First-principles data

BaTl₂MoWO₈ (R3m)
functional: GGA-PBEsol
remark: doubtful: the cell and its end members may not have kept one structure
energy of mixing from BaTl2Mo2O8 and BaTl2W2O8 in the R-3m structure: 0.094 meV/atom